[r2SCAN] TaNb4Sb4 (I4/m, #87): elongation of the equilibrium shape = 1.97, flatness of the equilibrium shape = 1, share of the equilibrium shape on its main form of face = 69 %, mean surface energy of the equilibrium shape = 0.959 J/m², formation energy of a 5 nm particle = -0.171 eV per atom, sphericity of the equilibrium shape = 0.84
[r2SCAN] Ti2PdCu2 (P4/nmm, #129): calculated band gap = 0.00 eV